Simulation summary

[r²SCAN] Ca2Ni3IrSb4 (P-4m2): CIELAB lightness = 72, CIE 1976 a* coordinate = 6, b* (CIELAB color) = 4, chroma (C*_ab) = 7
[r²SCAN] RhGaSn3 (C2/m, monoclinic): CIELAB lightness = 85, CIE 1976 a* coordinate = -2, b* (CIELAB color) = 1, chroma (C*_ab) = 2
[r²SCAN] HfTi3C2As2 (P3m1, trigonal): CIELAB lightness = 73, CIE 1976 a* coordinate = 1, b* (CIELAB color) = 0.00, chroma (C*_ab) = 1
[r²SCAN] Ni4Rh3Zn (I4/mmm, tetragonal): CIELAB lightness = 88, CIE 1976 a* coordinate = -1, b* (CIELAB color) = 3, chroma (C*_ab) = 3
[r²SCAN] MgIn2As2 (P6_3/mmc, hexagonal): CIELAB lightness = 73, CIE 1976 a* coordinate = 0.00, b* (CIELAB color) = -5, chroma (C*_ab) = 5
[r²SCAN] CaLaCuZn (F-43m, cubic): CIELAB lightness = 77, CIE 1976 a* coordinate = -5, b* (CIELAB color) = 1, chroma (C*_ab) = 5
[r²SCAN] Ca2MgPt4Ge3 (P-4m2, tetragonal): CIELAB lightness = 79, CIE 1976 a* coordinate = -1, b* (CIELAB color) = 15, chroma (C*_ab) = 15
[r²SCAN] copper(I) oxide (P2_1/m, monoclinic): CIELAB lightness = 62, CIE 1976 a* coordinate = 2, b* (CIELAB color) = -4, chroma (C*_ab) = 5
[r²SCAN] CaCu5-type LaCu5 (P6/mmm): CIELAB lightness = 77, CIE 1976 a* coordinate = 4, b* (CIELAB color) = 5, chroma (C*_ab) = 6
[r²SCAN] CaYAuIn (P4mm, tetragonal): CIELAB lightness = 76, CIE 1976 a* coordinate = 2, b* (CIELAB color) = -2, chroma (C*_ab) = 3
[r²SCAN+rVV10] BaCa3Pd (I4mm, tetragonal): CIELAB lightness = 82, CIE 1976 a* coordinate = -5, b* (CIELAB color) = 12, chroma (C*_ab) = 13
[r²SCAN] Ti2Ir6B (P4/mmm): CIELAB lightness = 83, CIE 1976 a* coordinate = -2, b* (CIELAB color) = -3, chroma (C*_ab) = 3
[r²SCAN] ordered RhGa0.5Al0.5 (Pmma, orthorhombic): CIELAB lightness = 71, CIE 1976 a* coordinate = 1, b* (CIELAB color) = -2, chroma (C*_ab) = 2
[r²SCAN] Y2Au2Al (P4/mbm, tetragonal): CIELAB lightness = 78, CIE 1976 a* coordinate = 8, b* (CIELAB color) = 7, chroma (C*_ab) = 11
[r²SCAN+rVV10] Sc6Bi5Sb (C2/m, monoclinic): CIELAB lightness = 74, CIE 1976 a* coordinate = 1, b* (CIELAB color) = -1, chroma (C*_ab) = 1
[r²SCAN] CaIrZnSi2 (I-4m2, tetragonal): CIELAB lightness = 71, CIE 1976 a* coordinate = 5, b* (CIELAB color) = 1, chroma (C*_ab) = 5
[r²SCAN] Pd7Cu4Ga (P-3m1, trigonal): CIELAB lightness = 82, CIE 1976 a* coordinate = 1, b* (CIELAB color) = 6, chroma (C*_ab) = 6
[r²SCAN] Pt8Cu2Al (C2/m): CIELAB lightness = 86, CIE 1976 a* coordinate = 0.00, b* (CIELAB color) = 4, chroma (C*_ab) = 4
[r²SCAN] Ca5Pt2Ag2 (Cmce, orthorhombic): CIELAB lightness = 77, CIE 1976 a* coordinate = -2, b* (CIELAB color) = 6, chroma (C*_ab) = 6
[r²SCAN] Ta2FeRh (P4/mmm, tetragonal): CIELAB lightness = 77, CIE 1976 a* coordinate = 1, b* (CIELAB color) = 0.00, chroma (C*_ab) = 1
[r²SCAN] Gd3OsAl3Ge2 (P-62m, hexagonal): CIELAB lightness = 74, CIE 1976 a* coordinate = 2, b* (CIELAB color) = -4, chroma (C*_ab) = 4
[r²SCAN] AgPdTe2 (Pmma): CIELAB lightness = 84, CIE 1976 a* coordinate = -4, b* (CIELAB color) = 13, chroma (C*_ab) = 14
[r²SCAN] InSn4S5 (I4/m): CIELAB lightness = 76, CIE 1976 a* coordinate = 0.00, b* (CIELAB color) = -1, chroma (C*_ab) = 1
[r²SCAN] ScAu2Si (Cmcm, orthorhombic): CIELAB lightness = 77, CIE 1976 a* coordinate = 1, b* (CIELAB color) = 0.00, chroma (C*_ab) = 1